DFT results

compound  space group  system  functional  remark  result
ZnO  P6₃mc  Te solute atom at an O lattice site near the I2 SF on (0001), net charge 0 e  PBEsol on r2SCAN geometries  not checked against measurements  segregation energy at the site closest to the fault plane (negative = bound) -0.138 eV
Ge-O bond breaking by F⁻(aq) in GeO₂ modeled as a Ge(OH)₃-OGeH₃ cluster  -  associative attack at 1 molar etchant, with 3 more water molecules included explicitly  ωB97M-V/C-PCM//B3LYP-D4  this method missed its lab check  reactant-complex free energy at 25 °C, referenced to the free reactants 15.9 kJ mol⁻¹; ΔG‡(TS1) vs. separated reactants (Ge–F formation, 25 °C) 22.8 kJ mol⁻¹; ΔG(INT1, adduct) at 25 °C relative to separated reactants 0.5 kJ mol⁻¹; relative Gibbs energy of TS2 (2 H transfers, 25 °C, separated reactants = 0) 62.2 kJ mol⁻¹; relative Gibbs energy of the adduct INT2 (25 °C, separated reactants as zero) 58.9 kJ mol⁻¹; free energy of the third transition state (Ge-O bond breaking) with respect to the isolated reactants at 25 °C 59.4 kJ mol⁻¹
4-layer stack of BN in Ab Ca Ab Bc stacking  -  stacking notation starts at the bottom, capitals mark anions  r2SCAN+rVV10  -  interlayer spacing between layers 1 and 2 from the bottom (nearest atomic planes) 3.276 Å; interlayer spacing between layers 2 and 3 from the bottom (nearest atomic planes) 3.264 Å; interlayer spacing between layers 3 and 4 from the bottom (nearest atomic planes) 3.278 Å
a stack of HfO2/nitrided SiO2 on Si(001)  -  interface 1, the upper (001) face of Si against SiO2  TASK  one small model of the interface; the same calculation in HSE06 missed its lab check  valence band offset, E_VBM(Si) − E_VBM(a-SiO₂) 3.54 eV; conduction band minimum of amorphous SiO₂ relative to the Si conduction band minimum 3.95 eV
Pca2₁ ZrO₂ with 6.25% Ce on the cation sites  -  film orientation (001), biaxial strain +3%, alloy model: one Zr₃₀Ce₂O₆₄ SQS, domain state: single, tensor axes: 1 = long axis, 3 = P direction from the fluorite reference  DFT-r2SCAN  not checked against measurements  elastic constant C44 73 GPa; elastic constant C55 27 GPa; elastic constant C66 67 GPa
gaseous RhMe3  -  name: trimethylrhodium  binary-encounter-Bethe (BEB) theory on Hartree-Fock orbitals with an ωB97M-V threshold  not checked against measurements; Hartree-Fock's electronic state may differ from DFT's  total ionisation cross section σ_ion for 70 eV electrons 15.5 Å²; total ionisation cross section σ_ion for 100 eV electrons 15.1 Å²; total ionisation cross section σ_ion for 200 eV electrons 12.1 Å²; total ionisation cross section σ_ion for 500 eV electrons 7.14 Å²; total ionisation cross section σ_ion for 1000 eV electrons 4.34 Å²
Si-N bond breaking in silicon nitride (modeled by the cluster Si(NH₂)₂F-NHSiH₃) by H2O with assistance from 1,2-ethanediamine in aqueous solution  -  associative attack at 1 molar etchant, with 3 more water molecules included explicitly  LC-ωPBE-D3(BJ)/SMD//B3LYP-D4  this method missed its lab check; probably overstates the barrier, as another protonated group would leave first; ωB97M-V's Si-N barriers are far below those from measured etch rates  Gibbs free energy of activation ΔG‡ at 25 °C for the greatest climb from the reactants or any previously reached minimum (whether or not on the path) 51.4 kJ mol⁻¹; log10 of the reaction rate per bond in 1/s from the Eyring equation at 25 °C with 1 M etchant 3.8
amorphous SiO₂ with 4.1 OH/nm²  -  reaction O-H* + Ru(tmm)(CO)3 → O-Ru(CO)3(tmm·H)* (Ru(tmm)(CO)3 = tricarbonyl(trimethylenemethane)ruthenium) at a full inhibitor layer of HCOOH (bound by HCOOH + OH* → CHO2* + H2O; 4.1 per nm²), less one molecule per cell,, 1.45 nm² surface unit cell, gas-phase pressure of 10 Pa  transition-state theory on rev-vdW-DF2//r2SCAN+rVV10  not checked against measurements; one patch of a glass that a learned potential made; the slab has a lower form; with estimated vibrations  Arrhenius activation energy of the reaction from the adsorbed state at 250 °C 1.17 eV; log10[k(250 °C)/s⁻¹] for the adsorbed precursor state reacting 0.6; log10 of the back-reaction rate constant in s⁻¹ at 250 °C 6.5; base-10 logarithm of the per-site forward rate in s⁻¹ at 250 °C, assuming no reverse reaction -9.4
*OH → *H + *O on Ir(111), O precoverage 5.8 atoms/nm²  -  in-plane cell area 1.03 nm²  harmonic transition-state theory on RPBE//rev-vdW-DF2  the barrier may be too high, as the path starts above the reactants' lowest state  log10 k_fwd (s⁻¹) at 200 °C -2.1; log10 k_fwd (s⁻¹) at 300 °C 0.5; log10 k_fwd (s⁻¹) at 400 °C 2.3; log10 of the reverse rate constant in s⁻¹ at 300 °C, per site at unit coverages 3.7
amorphous indium zinc oxide with an atomic In:Zn ratio of 1:2  -  Zn atom (neighbours O at 1.88, 1.98 and 2.01 Å; H at 1.68 Å; nearest metal Zn at 2.88 Å; 1.68 Å from the defect) at an O vacancy holding two H (charge 0; as two H on metals; the missing O was bonded to 4 In; nearest metals In at 2.3 Å, In at 2.6 Å, In at 2.6 Å, In at 2.8 Å and Zn at 3.0 Å)  LAK ΔSCF on r2SCAN geometries  not checked against measurements; a learned potential made the glass  Zn 2p XPS binding energy shift vs. the mean over Zn atoms in the defect-free film -0.04 eV
bare Co(0001)  -  Cl atom (in Cl4Mo; bonded to Mo, and to Co of the surface; one of 2 alike) of reacted MoCl5 (split into Cl4Mo (on Co) and Cl (on Co)), coverage 1.19 per nm²  r2SCAN on r2SCAN+rVV10 geometries  other products may be lower  Bader atomic charge q(Cl) in the electronic ground state -0.56 e; final-state Bader charge of Cl, including the core-hole charge -0.03 e; increase in the adsorbate's Bader electron population with the core hole (an overestimate of the charge transfer) 0.73
the aqueous reaction B(OH)2(NHBH2) + H3PO4 → BH2(NH2) + P(O)(OH)2(OB(OH)2)  -  undissociated molecules at 1 mol/L in pure water, no explicit solvent  LC-ωPBE-D3(BJ)/SMD//B3LYP-D4  checked against only a few measurements  Gibbs free energy of reaction at 25 °C -27.9 kJ mol⁻¹
Rh  Fm3̄m  under (111)[1̄1̄2] shear, all other stress components relaxed  DFT-r2SCAN  -  linear-elastic shear modulus 144 GPa
gas-phase dissociation ZnMe(NHtBu) → ZnMe + NHtBu  -  -  r2SCAN-D4//ωB97X-D3(BJ)  not checked against measurements  energy required to break the bond at T = 0 K 3.18 eV
SiCl3F adsorbed on Si-terminated C54-TiSi2(111)  -  -  optB88-vdW//rev-vdW-DF2  the same calculation in rev-vdW-DF2 missed its lab check on binding energies  ΔG_ads (harmonic approximation, 200 °C, 10 Pa) 0.73 eV; ΔG_ads (harmonic approximation, 300 °C, 10 Pa) 0.97 eV; ΔG_ads (harmonic approximation, 400 °C, 10 Pa) 1.21 eV
Zn-doped monoclinic Hf₀.₅Zr₀.₅O₂ (P21/c) with Zn on 3.12% of cation sites and charge-compensating vacancies on 1.56% of O sites  -  cell and ions relaxed to zero stress, single Zr₁₆Hf₁₅ZnO₆₃ SQS cell  DFT-r2SCAN  not checked against measurements  short lattice constant of the pseudocubic cell 5.139 Å; middle pseudocubic lattice parameter 5.193 Å; longest pseudocubic lattice parameter 5.315 Å
3C-SiC  F4̄3m  oxygen-on-carbon substitution adjacent to the carbon vacancy (O(C)–V(C)), 3C polytype, charge +1, spin 1/2, about Cs symmetry, nucleus: C with 4 Si at 1.86 to 1.91 Å, 1.88 Å from the atom with the most spin, mean of 2 alike  r2SCAN on HSE06 geometries  -  spin density integrated over the atom's Voronoi cell 0.020 electrons
wet-etch step in which HF in water breaks the Sc-N bond of the ScN cluster model Sc(OH)₂(H₂O)-NHSc(OH)₂(H₂O)  -  with 3 extra explicit water molecules and 1 M etchant, route where the new group first attaches to the metal  ωB97M-V/SMD//B3LYP-D4  this method missed its lab check; the metal has fewer neighbors than in many solids, so may react far more easily than its film; the metal may hold too few waters; ωB97M-V's barriers on metals are below measured ones; forms with a further bridge, which can be much lower, were left out  Gibbs energy of activation at 25 °C taken as the largest increase from the reactants or any preceding minimum 67.9 kJ mol⁻¹; log10 of the reaction rate per bond in 1/s from the Eyring equation at 25 °C with 1 M etchant 0.9
gas-phase dissociative electron attachment e⁻ + nHexNH2 → CH3CH2CH2CH2CH2 + CH2NH2⁻  -  parent molecule: hexylamine  CCSD(T)//ωB97X-D3(BJ)  not checked against measurements  thermochemical threshold at 0 K 3.99 eV
Co on Hf's site in free-standing monolayer 1T-HfS2  -  -  rev-vdW-DF2  a carrier spreads over the cell; its spin or shape changed in this method; a lower bound, as the guest's own compounds aren't counted; not checked against measurements  Hf-rich formation energy for charge state q = 0, with cobalt supplied from its hcp metal 5.24 eV; S-rich formation energy for charge state q = 0, with cobalt supplied from its hcp metal 0.52 eV
the gas-phase ligand exchange Ru(C2H5)Cp(CO)2 + AlH(CH3)2 → RuHCp(CO)2 + Al(C2H5)(CH3)2  -  -  r2SCAN-D4//ωB97X-D3(BJ)  not checked against measurements  enthalpy of activation at 298 K (singlet pathway, from separated reactants) 98.7 kJ mol⁻¹
amorphous indium zinc oxide with an atomic In:Zn ratio of 5:1  -  In atom (neighbours O at 2.09, 2.11, 2.15, 2.15 and 2.31 Å; nearest metal In at 3.09 Å; 2.41 Å from the defect) at an O vacancy (charge +1; the missing O was bonded to 3 In; nearest metals In at 2.3 Å, In at 2.4 Å, In at 2.8 Å, In at 3.0 Å and In at 3.2 Å)  LAK on r2SCAN geometries  a learned potential made the glass; it may ionize in a larger cell; this form is never the stable one in HSE06  s contribution to the local spin moment in the PAW sphere 0.006 electrons; p-projected spin density integrated over the atomic PAW sphere 0.004 electrons; d-projected spin population within the atomic PAW sphere 0.004 electrons
NH/hydroxylated m-HfO₂(1̄11), OH density 2.3 nm⁻² terminal and 2.3 nm⁻² bridging  -  molecularly adsorbed at 0.76 per nm²  r2SCAN+rVV10  not checked against measurements  adsorption energy, negative when adsorption is favourable -2.07 eV
interstitial O in amorphous In-Ga-Zn oxide (In:Ga:Zn = 4:2:3)  -  charge -2, as an oxide ion, with O bonded to Ga at 1.92 Å, Zn at 1.96 Å, Ga at 2.06 Å, In at 2.23 Å  DFT-r2SCAN  a learned potential made the glass  highest harmonic vibrational frequency of the defect atoms (host fixed) 560 1/cm; net charge on that O (Bader partitioning) -1.32 e